Simulation summary

r2SCAN+D3(BJ) run on Ta₂Mo₃S₁₀ (Cm), two-dimensional (2D) nanosheet, number of layers: 1 finished: energy of cleavage = 0.5 J m-2
r2SCAN+rVV10 run on Mo₂VSe₂Te₄ (P3m1) finished: unit-cell parameter a = 3.480 Å, c-axis lattice parameter = 21.19 Å
optB88-vdW run on Ba₂GaAl (R3m) finished: electronic density of states near the Fermi level (within about 0.4 eV) = 0.844 states/eV per atom
revTPSS run on GaAl₄As₂Sb₃ (Cm) finished: median optical transition energy = 3.818 eV
GGA-PBEsol run on YAl (Pm-3m), (110) surface, 12.6 Å film finished: surface formation energy = 1.3 J m-2
LDA run on AlGaP₂Te₄Se₄ (P1) (remark: doubtful: it relaxed to a cell whose proportions differ from the given one's by over 8%) finished: hole effective mass m_h* harmonically averaged over directions = 0.284 m₀, enthalpy of mixing ΔH_mix from the P1 end members AlPTe₂Se₂ and GaPTe₂Se₂ = 0.072 meV atom⁻¹
r2SCAN+SOC run on Ag2ZnSnS4 (Pmc21) finished: volume per atom = 23 Å³/atom
r²SCAN run on Na₂TaBiO₆ (R3), cadmium-on-sodium substitution (site 2 of 2), 1 out of 8 finished: unit-cell parameter a = 5.582 Å, volumetric strain based on volume per atom = 1.599 %